Simulation summary

Sn2P2Se6 in P21/c, (001) surface, ending in Se over Sn, from the bulk band edges by r2SCAN+rVV10 => electron affinity 4.15 eV
O$_3$SiV in C2/c, (1 1 0) surface, O termination above V, from the bulk band edges by r2SCAN+U => electron affinity 1.76 eV
La2Sn5 in Cmmm, (171) surface, ending in La2Sn5 over La2Sn5 by r2SCAN => surface energy 0.62 J/m²
Ba$_2$O$_3$Sr in Fddd, (0 1 0) surface, Ba2O3Sr termination above Ba2O3Sr, from the bulk band edges by r2SCAN => ionization potential 3.48 eV
Mg2SnGeP4 in I-4, O on P's site by r2SCAN with HSE06 band edges => emission width at 300 K (hole capture at charge -1) 0.35 eV
Cu$_2$Rb$_2$S$_4$Ti in P4$_2$/mcm, H interstitial defect by r2SCAN with HSE06 band edges (remark: further charges may be stable) => zero phonon line (hole capture at charge -1) 1.72 eV, relaxation energy (hole capture at charge -1) 0.49 eV, mean phonon energy (hole capture at charge -1) 50 meV, lower bound on the Huang Rhys factor (hole capture at charge -1) 9.9, classical barrier to nonradiative capture (hole capture at charge -1) 0.77 eV, emission peak if radiative (hole capture at charge -1) 1.23 eV
CsHgLiS$_2$ in Cmme, vacancy on the Cs sublattice, at the defect's most favorable μ limit by r2SCAN+rVV10 with HSE06 band edges (remark: further charges may be stable) => formation energy with Fermi level in mid gap 0.68 eV
Ag$_3$AuCa$_2$ in Cm, (0 1 0) surface, Ag3AuCa2 termination above Ag3AuCa2 by r2SCAN => work function 3.51 eV
Y4Zr3O12 in P-1, (01-1) surface, ending in O over O, O, O and O by r2SCAN => outer atoms move out from slab middle (O) -0.14 Å
F$_3$Mn in C2/c, (1 0 0) surface, half a plane of F termination above F and Mn, from the bulk band edges by r2SCAN+U => ionization potential 8.02 eV
β-Ga$_2$O$_3$, Sn–vacancy defect pair (Sn$_{\mathrm{Ga}}$–V$_{\mathrm{Ga}}$) by PBE0 (remark: Sn_Ga–v_Ga(+2) can rearrange into a lower defect; the host may rearrange around Sn_Ga–v_Ga(+2); Sn_Ga–v_Ga can rearrange into a lower defect; v_Ga(+1) can rearrange into a lower defect; the host may rearrange around v_Ga(+1); v_Ga can rearrange into a lower defect) => binding energy (positive if they attract) (Sn_Ga(+1) + v_Ga(+1) → Sn_Ga–v_Ga(+2)) 0.33 eV
GaNb$_2$Rh$_2$Sb in I$\bar{4}$2d, (1 1 0) surface, GaNb2Rh2Sb termination above GaNb2Rh2Sb by r2SCAN => outer atoms move out from slab middle (Rh) -0.15 Å, outer atoms move out from slab middle (Nb) -0.10 Å, outer atoms move out from slab middle (Sb) 0.27 Å, outer atoms move out from slab middle (Ga) -0.19 Å